Relaxed structures from a DFT study of an ordered alloy with As on 1 of 8 N sites in AlN (P63mc); wurtzite structure, neutral Al8N7As cell of symmetry P3m1, in shear on (10-10) along [-12-10]

They can include metastable forms, forms that only their symmetry keeps from distorting, and reference structures, such as a clean host or a free molecule. Many lattices were held, and may come from another functional.

The crystal with its guest (Al8N7As), relaxed in r2SCAN with the lattice free:
{"group": "P3m1", "cell": {"a": 6.443, "c": 5.144}, "sites": [["Al", "1a", 0, 0, 0.099], ["Al", "1b", "1/3", "2/3", 0.4926], ["Al", "3d", 0.3748, 0.1874, 0.4853], ["Al", "3d", 0.5002, 0.0004, 0.9912], ["As", "1a", 0, 0, 0.6401], ["N", "1b", "1/3", "2/3", 0.1112], ["N", "3d", 0.0006, 0.5003, 0.6159], ["N", "3d", 0.3499, 0.175, 0.1213]]}
